compound & symmetry & functional & result \\
\hline
Gd$_6$FeCl$_{10}$ & P$\bar{1}$, No. 2 & r2SCAN+rVV10 & 5d-projected electron count per Gd site in the occupied bands 1.8; gadolinium 5d band centre (filled states only, valence band top at zero) -3.28 eV; 4f-projected electron count per Gd site in the occupied bands 7.1; gadolinium 4f band centre (filled states only, valence band top at zero) -6.00 eV; 3d-projected electron count per Fe site in the occupied bands 6.9; iron 3d band centre (filled states only, valence band top at zero) -1.77 eV \\
MnGeO$_4$ & I4$_1$md, No. 109 & r2SCAN+U & average spin moment per Mn atom including induced moments 3 μ_B \\
Sn$_3$B$_3$O$_7$F & Pna2$_1$, No. 33 & r2SCAN meta-GGA & r2SCAN-calculated gap in the absence of spin-orbit effects 3.45 eV \\
Tl2PbHgO2 & P21/m & r2SCAN shifted to the HSE06 gap + SOC & real part of the refractive index at 589 nm with the electric field 4° off the a axis 3.42; b-axis refractive index at 589 nm 3.61; refractive index at 589 nm nearly normal to the ab plane 3.84 \\
Lu$_7$YO$_{12}$ & I2$_1$2$_1$2$_1$, No. 24 & r2SCAN meta-GGA & a-axis electron effective mass 0.46 m₀; conduction-band effective mass along b 0.47 m₀; electron mass parallel to the c-axis 0.47 m₀ \\
Cu2InTeS2 & Cc & r2SCAN meta-GGA & bulk resistivity times mean free path along the axis where the product is largest 40.3 ×10⁻¹⁶ Ω m² \\
Ba4Bi3FeO12 & Im-3m & r2SCAN meta-GGA & average spin moment per Fe atom including induced moments 4.02 μ_B \\
Ba$_3$MnTi$_2$O$_9$ & P$\bar{3}$m1, No. 164 & HSE06 hybrid DFT & computed E$_g$ (direct) 3.01 eV \\